HSE06 on r2SCAN geometries gives an O atom (of a hydroxyl; neighbours Ga at 2.02 Å (which has 5 O), In at 2.06 Å (5 O); H at 0.981 Å; 0.98 Å from the defect) at interstitial H (charge +1; as a hydroxyl; nearest metals Ga at 2.5 Å, Ga at 2.6 Å, Zn at 2.6 Å, In at 2.7 Å and Ga at 2.9 Å) in a-InGaZnO₄ at a low density of 5.24 g/cm³ (remark: such values missed their lab check; a learned potential made the glass; the sign means little, as η is near 1) a ¹⁷O C_Q of -5.41 MHz and an electric-field-gradient (EFG) asymmetry η of 0.94.

harmonic transition-state theory on RPBE//rev-vdW-DF2 predicts that the reaction CH3OH* → CH2OH* + H* on Mo/N-terminated β-Mo2N(001) (remark: the program warned about an electronic state) has a common logarithm of the rate constant of the back reaction in s⁻¹ per site, at 300 °C and unit coverages of 3.9.

B2GP-PLYP-D3(BJ)//ωB97X-D3(BJ) gives the gas-phase ion-pair formation e⁻ + InMe2(CH2Ph) → InMe(CH2Ph)⁺ + CH3⁻ + e⁻ (remark: not checked against measurements) a thermochemical threshold at 0 K of 8.35 eV.

r2SCAN with HSE06 band edges predicts that the C interstitial in GaAl₇N₈ (Cm) (chemically ordered alloy) (remark: a lower state may be missing; the host's gap may be too narrow) has a charge-state transition level (−1/−2) referenced to the VBM of 4.54 eV and a charge-state transition level (−1/−2) under the CBM of 0.69 eV.

r2SCAN+rVV10 predicts that the reaction [C4H7O2]* + MoO2Cl2 → Cl* + [C4H7O2]MoO2Cl at a full inhibitor layer of butanoic acid (bound by nPrCOOH + OH* → C4H7O2* + H2O; 3.4 per nm²) on non-crystalline SiO₂ with 4.1 surface OH groups per square nanometer (1.45 nm² periodic slab model) (remark: one patch of a glass that a learned potential made; the slab has a lower form) has an interatomic distance between the reacting molybdenum and oxygen atoms at the transition state of 2.38 Å, an interatomic distance between the reacting chlorine and silicon atoms at the transition state of 2.31 Å, an interatomic distance between the reacting molybdenum and chlorine atoms at the transition state of 2.58 Å and an interatomic distance between the reacting oxygen and silicon atoms at the transition state of 2.33 Å.

r2SCAN-D4//ωB97X-D3(BJ) predicts that the I-loss channel forming SiBr₂⁻ in DEA to gaseous SiBr₂I (remark: not checked against measurements) has a thermochemical threshold at 0 K of 0.14 eV.

rev-vdW-DF2 gives Zr in place of one Al atom 2.3 Å below the Al-terminated θ-CuAl2(001) surface (remark: this method missed its lab check on pure metals) an energy to replace one aluminum atom with zirconium using the elemental solids as reservoirs of -0.27 eV and a segregation energy E_seg with respect to the same type of site at a depth of 4.7 Å (negative if this site is favoured) of 0.24 eV.

HSE06 on r2SCAN+rVV10 geometries predicts that Y-doped wurtzite Al₀.₆₇Sc₀.₃₃N with Y on 4.17% of cation sites (zero pressure, single Al₃₀Sc₁₆Y₂N₄₈ SQS realization, lowest switching path found with all atoms free to move independently, 48 f.u.) has a calculated band-gap energy (at the transition state) of 3.62 eV.

RPBE gives Rh on Mo's site in alpha-MoSi2 (I4/mmm) (remark: not checked against measurements) a relaxation volume of 0.0 Å³, a biaxial strain coefficient of the formation energy, (001) plane, tensile strain positive of -30 meV/% and a ∂E_form/∂ε for [100] uniaxial loading with free lateral relaxation, tensile strain positive of -11 meV/%.

PBEsol on r2SCAN+rVV10 geometries gives a slab model of the monoclinic HfO₂ (1̄11) surface (P21/c, free-standing, 10 cation layers) (without adsorbed species) (remark: not checked against measurements) a surface energy (mean of both faces) of 1.17 J/m^2, a ΔE vs. bulk monoclinic (P21/c) of 159.7 meV per cation and a size of the vacuum-level shift from one face to the other of 0.00 eV.

PBEsol + Boltzmann transport with a constant mean free path predicts that TlTe (I4/mcm) (structure optimized with r2SCAN) (remark: the same calculation in r2SCAN missed its lab check; without dispersion, so weakly bound layers or chains may lie too far apart; a component's sign depends on the scattering that is assumed; so anisotropic that a polycrystal's value can lie far from the mean) has a low-field ordinary Hall constant at 295 K for a field applied along the a direction (positive if hole-like) of 14.7 ×10⁻¹⁰ m³/C, an ordinary Hall coefficient R_0 in the low-field limit (T = 295 K, H ∥ c, negative for electrons) of 0.674 ×10⁻¹⁰ m³/C and a directionally averaged low-field Hall coefficient R_0 at T = 295 K of 10.0 ×10⁻¹⁰ m³/C.

ωB97M-V//ωB97X-D3(BJ) gives gaseous InMe(OSiMe3)⁺ (cation of: methyl(trimethylsiloxo)indium) a ground state multiplicity M of 1.

r2SCAN+rVV10 gives a shorted thin-film capacitor of wurtzite-structured AlN(0001) with Al-terminated NiAl(001) as top and bottom electrodes (8 cation monolayers, CsCl-structured NiAl epitaxially strained to the film, atomically sharp interfaces, single domain, layers counted from the interface P points away from) (remark: not checked against measurements; the electrode is strained by up to 6.0%) an average Bader charge of the cations in cation plane 7 of 2.39 e and an average Bader charge of the cations in cation plane 8 of 2.13 e.

HSE06-D3(BJ)//r2SCAN+rVV10 gives the etch step (*Si)2(*SiH)GeF + HF(g) → (*Si)2GeF2 + *SiH2 (HF breaking the Ge-Si dimer bond) on Si0.5Ge0.5(100)-(2×1), with one H on each dimer atom (at a site where one Ge atom starts bonded to F at 1.76, Si at 2.40, Si at 2.41, Si at 2.45 Å, 1.22 nm² cell) (remark: not checked against measurements; one random arrangement of the alloy) an adsorption energy before reaction (negative if bound) of -0.41 eV and a reaction energy ΔE_r from the isolated reactants to the product of -0.57 eV.

scalar-relativistic ωB97M-V gives the H–Zn pair (neutral atoms, isolated) (lowest-energy electronic solution found, vs. two non-interacting atoms) (remark: not checked against measurements) an interatomic potential energy U(r) at r = 0.25 Å of 407.2 eV, an interatomic potential energy U(r) at r = 0.3 Å of 261.9 eV, an interatomic potential energy U(r) at r = 0.35 Å of 175.0 eV, an interatomic potential energy U(r) at r = 0.4 Å of 121.2 eV, an interatomic potential energy U(r) at r = 0.45 Å of 86.60 eV and an interatomic potential energy U(r) at r = 0.5 Å of 63.58 eV.

binary-encounter-Bethe (BEB) theory on Hartree-Fock orbitals with an ωB97M-V threshold predicts that gaseous SnCpCl3 (name: trichloro(cyclopentadienyl)tin) (remark: not checked against measurements) has a Maxwellian electron-impact ionization rate coefficient at T_e = 2 eV of 5e-16 m³/s, a Maxwellian electron-impact ionization rate coefficient at T_e = 3 eV of 4.2e-15 m³/s, a Maxwellian electron-impact ionization rate coefficient at T_e = 5 eV of 2.8e-14 m³/s and a Maxwellian electron-impact ionization rate coefficient at T_e = 10 eV of 1.5e-13 m³/s.

HSE06 on r2SCAN geometries gives an O vacancy (charge +1; the missing O was bonded to 2 In and 1 Ga; nearest metals Ga at 1.7 Å, In at 2.2 Å, In at 2.4 Å, Ga at 3.2 Å and Zn at 3.4 Å) in amorphous In-Ga-Zn oxide (In:Ga:Zn = 3:1:2) (remark: not checked against measurements; a learned potential made the glass; it may ionize in a larger cell; this form is never the stable one in HSE06) a standard deviation of the full EPR spectrum due to In, Ga and H hyperfine splittings of 108.7 mT, a square root of the second central moment of the full EPR spectrum due to In, Ga and H hyperfine interactions without the nucleus contributing most of 50.4 mT and a normalized participation ratio of the spin density (~170-atom cell) of 0.047.

r2SCAN+rVV10 predicts that the reaction B-O + H2 → B-H + H-O of one molecule with one B-O bond in amorphous Si₂₈B₆P₄O₇₅ (BPSG, 3 B : 2 P : 14 Si) (for one 1.35 Å bond taken as typical, with O (linking 1 B and 1 Si at 149°) displaced from the attacked B (3-fold coordinated by O)) (remark: barely checked against measurements; the glass is a bond-switching model; probably about 0.2 eV too low, to judge by coupled cluster on molecules; the attacked bond doesn't fully break) has a barrier height ΔE‡ relative to the infinitely separated molecule and glass of 2.13 eV and an activation energy relative to the molecule's lowest-energy state next to the bond of 2.24 eV.

harmonic transition-state theory on optB88-vdW//rev-vdW-DF2 gives NH₂N* dissociation to NHN* + H* at the (101̄1) surface of ruthenium (remark: the same calculation in rev-vdW-DF2 missed its lab check on barriers) a log10 of the forward rate coefficient in s⁻¹ at 200 °C of 5.0, a log10 of the forward rate coefficient in s⁻¹ at 300 °C of 6.2, a log10 of the forward rate coefficient in s⁻¹ at 400 °C of 7.0 and a common logarithm of the rate constant of the back reaction in s⁻¹ per site, at 300 °C and unit coverages of 0.5.

DFT (r2SCAN) gives Si on the N site complexed with O incorporated on the N sublattice in beta-Si₃N₄ (charge 0, on the N site with 3 Si at 1.73 to 1.74 Å, atom: O with 3 Si at 1.70 to 1.92 Å, part of the defect) an O Bader charge q (ground state) of -1.69 e.

ωB97M-V//r2SCAN+rVV10 predicts that AlMe2(OiPr) adsorbed on bare rutile TiO2(110) (coverage 0.87 per nm², reacted: split into AlC4H10O (on O and Ti) and CH3 (on Ti), 1 Al-C bond opened) (remark: not checked against measurements; depends on the slab's thickness; counts from the monomer, though the vapour can be largely dimers; other products may be lower) has a reactive chemisorption energy, gas-phase reference (negative = exothermic) of -3.31 eV.

DFT (r2SCAN) gives interstitial N in 4H-SiC (P63mc) a closest nitrogen–carbon distance, charge state 0 of 1.38 Å and a closest nitrogen–carbon distance, charge state -1 of 1.43 Å.

r2SCAN+rVV10//rev-vdW-DF2 predicts that CO adsorbed on PtSi(011) with Si termination (axes b < a < c) (periodic surface cell of 1.58 square nanometres) (remark: not checked against measurements; the surface itself rearranges; at best metastable in rev-vdW-DF2) has a mean adsorption energy (per adsorbate, negative for favorable adsorption) at a surface density of 7.6 nm⁻² of -0.68 eV and a mean adsorption energy (per adsorbate, negative for favorable adsorption) at a surface density of 10.8 nm⁻² of -0.43 eV.

DFT (r2SCAN) gives an ordered alloy with silicon at a site fraction x = 1/2 on the germanium sublattice of Ge (Fd3̄m) (neutral GeSi supercell, space group F4̄3m, uniaxial tension along [111], all other stress components relaxed) a shortest Ge–Si bond length at peak stress among bonds present in the unstrained crystal of 2.43 Å and a max. Ge-Si interatomic distance at max. stress (zero-strain neighbor list) of 2.80 Å.